Calculated properties

When the gas-phase ion-pair formation e⁻ + TiCl4(OMe2) → TiCl3(OMe2)⁺ + Cl⁻ + e⁻ is calculated with ωB97M-V//ωB97X-D3(BJ) (remark: not checked against measurements), the thermochemical onset at 0 K is 6.70 eV.